{"formula": "Ir vacancy migration along the Σ3 [1-10](112) symmetric tilt GB of IrAl (CsCl structure)", "xc": "r²SCAN", "remark": "not checked against measurements", "ΔE_seg (reference: same defect in bulk IrAl, negative = segregation favored) [eV]": 0.17}